First-principles data

formula  symmetry  system  measured  functional  remark  CBM depth below vacuum [eV]
trigonal WSSe  P-3m1, trigonal  2D slab, 4 layers thick  -  LDA  -  3.60
orthorhombic lithium metagallate (LiGaO₂)  Pna2₁, orthorhombic  (100)-oriented surface, thickness t = 10.8 Å  -  HSE06  -  3.21
monoclinic CdSn₅O₆  Pm, monoclinic  2D slab, 1L  -  PBE+D3(BJ)  doubtful  3.21
wurtzite aluminium nitride  P6₃mc, hexagonal  (11-20)-oriented surface, thickness t = 9.4 Å  AlN (P63mc): electron affinity 1.9 eV  AM05  -  2.75
trigonal ordered In₀.₅Ga₀.₅N  P3m1, trigonal  (11-20)-oriented surface, thickness t = 6.7 Å  -  GGA-PBEsol  -  4.62
trigonal Mg₂ZnO₃  P-3m1, trigonal  (10-10)-oriented surface, thickness t = 7.8 Å  -  GGA-PBE  -  4.09
trigonal Ga₂AlP₃  P3m1, trigonal  (11-20)-oriented surface, thickness t = 5.8 Å  -  GGA-PBE  -  4.99
zinc-blende HfC  F-43m  (110) surface, 14.3 Å film  -  revTPSS  -  2.86
orthorhombic CdZnSSe  Pmc2₁, orthorhombic  (010)-oriented surface, thickness t = 21.1 Å  -  GGA-PBEsol  -  4.41
orthorhombic MnCrAl₂O₄Cl₄  Fmm2, orthorhombic  2D slab, 2 layers thick  -  r2SCAN+rVV10  doubtful  6.19
Sc₂SeTe₂  -  2D slab  -  GGA-PBE  doubtful  4.68
trigonal InGaAl₂O₆  P-3m1, trigonal  (10-10)-oriented surface, thickness t = 5.5 Å  -  GGA-PBEsol  -  4.60
alpha-quartz silicon(IV) oxide  P3₂21, trigonal  (0001)-oriented surface, thickness t = 9.1 Å  SiO2 (amorphous): electron affinity 0.9 eV (298 K)  r²SCAN  -  4.41
3R-WS2  R3m  sheet, 3 layers  -  PBE+D3(BJ)  doubtful  3.85
rhombohedral La₂ScAlO₆  R-3, rhombohedral  (11-20)-oriented surface, thickness t = 11.1 Å  -  GGA-PBE  -  2.10
rhombohedral ordered CaSe₀.₅Te₀.₅  R-3m, rhombohedral  (11-20)-oriented surface, thickness t = 4.4 Å  -  GGA-PBE  -  2.50
monoclinic aluminum orthotantalate (AlTaO₄)  P2/c, monoclinic  (001)-oriented surface, thickness t = 7.3 Å  -  HSE06@PBE  -  3.01
sodium hexafluoroarsenate(V) (NaAsF₆)  -  (001) thin film, ≈8-Å-thick layer with the outermost F substituted by Br, indices in the ordered crystal's lattice basis  -  HSE06  -  3.95
rhombohedral cadmium dichloride (CdCl₂)  R-3m, rhombohedral  2D slab, 2 layers thick  -  PBE+D4  -  4.36
β-gallium mononitride  -  (110)-oriented surface, thickness t = 9.7 Å  GaN (P63mc): electron affinity 4.1 eV (n-type)  PBE0@PBE  -  3.70
rhombohedral Sc₂F₃Br₃  R3, rhombohedral  2D slab, 1L  -  PBE+D3(BJ)  doubtful  3.17
InI  Cmcm  (010) surface, 12.5 Å film  -  LDA  -  3.42
rutile germanium(IV) oxide  P4₂/mnm, tetragonal  (001)-oriented surface, thickness t = 7.3 Å  -  HSE06@PBE  -  6.48
K2GeF6  P-3m1  (10-10) surface, 19.5 Å film  -  HSE06@PBE  -  0.88
zinc-blende ZnTe  -  (110)-oriented surface, thickness t = 6.5 Å  ZnTe (zincblende, F-43m): electron affinity 3.53 eV  GGA-PBE  -  3.56
MgPbSSe  R3m  (11-20) surface, 4.0 Å film  -  HSE06  -  2.61
Ga2AsBi  R3m  (11-20) surface, 10.5 Å film  -  GGA-PBE  -  3.99
ordered Bi₂Te₀.₅S₂.₅  -  2D slab  -  PBE0@PBE  -  4.83
diarsenic triselenide (As₂Se₃)  -  2D slab  -  HSE06  -  3.45
rhombohedral Zr₂N₂ClBr  R3m, rhombohedral  2D slab, 3 layers thick  -  r²SCAN  doubtful  5.29
orthorhombic CdHgZnTe₃  Imm2, orthorhombic  (010)-oriented surface, thickness t = 9.2 Å  -  HSE06@PBE  -  3.84
orthorhombic Sc₂AlN₃  Cmc2₁, orthorhombic  (100)-oriented surface, thickness t = 10.6 Å  -  PW91  -  1.87